Calculated properties

At the ωB97M-V/SMD//B3LYP-D4 with no outer waters level, aqueous [Cd(HO2)(H2O)5]⁺ (octahedral, singlet, ligand bound by 1 O, protonated at O; ligand, in any protonation state: peroxide) (remark: a structure keeps a stray imaginary mode) shows a WBI between Cd and the ligand's donor O of 0.20, a lowest Cd–OH2 Wiberg bond index of 0.09 and a largest Cd–water Wiberg bond order of 0.10.